Computed values

Crystal & Symmetry & Functional & Mean frequency of the polar vibrations [cm⁻¹] \\
\hline
Gd4Mo4O11 & Pbam & derived from displacements and Berry phases for the dielectric response (r²SCAN+U) & 154 \\
YCrGeO$_{5}$ & Pbam & derived from displacements and Berry phases for the dielectric response (r²SCAN+U) & 249 \\
tetragonal spinel cobalt manganite & - & derived from displacements and Berry phases for the dielectric response (r²SCAN+U) & 330 \\
PbNi2V2O8 & I41cd & derived from displacements and Berry phases for the dielectric response (r²SCAN) & 99 \\
Li$_{8}$CoO$_{6}$ & P6$_{3}$cm & derived from displacements and Berry phases for the dielectric response (r²SCAN+U) & 392 \\